Calculated properties

UPtGa5 [P4/mmm] | DFT-PBEsol | enthalpy of formation -0.44 eV/atom
In2Al5As4Bi3 [R3m] | DFT-PBEsol | enthalpy of formation -0.11 eV/atom